We ran r²SCAN on HSE06 geometries on the $\mathrm{Al_{Si}}$–$\mathrm{B_{Si}}$ complex in zinc-blende carborundum (3C polytype, charge -1, spin 1/2, about Cs symmetry, nucleus: C with 1 B at 1.69 Å, 2 Si at 1.89 Å and 1 Al at 2.12 Å, with the most spin) and found that its Voronoi atomic spin population ρ is 0.353 electrons.
When the $\mathrm{Mg_{Hf}}$–$\mathrm{Cu_{i}}$ complex in baddeleyite-type hafnium(IV) oxide (charge +2, spin 1/2, about C1 symmetry, nucleus: Hf with 7 O at 2.03 to 2.26 Å, 2.12 Å from the atom with the most spin) is calculated with DD-PBE0 on HSE06 geometries, the Voronoi atomic spin population ρ is -0.013 electrons.
When the $\mathrm{Au_{Si}}$–$\mathrm{Li_{i}}$ complex in elemental silicon-I (charge -1, spin 1/2, about C1 symmetry, nucleus: Au with 4 Si at 2.35 to 2.44 Å and 1 Li at 2.44 Å, part of the defect, 2.44 Å from the atom with the most spin) is calculated with r²SCAN on HSE06 geometries, the Voronoi atomic spin population ρ is 0.178 electrons.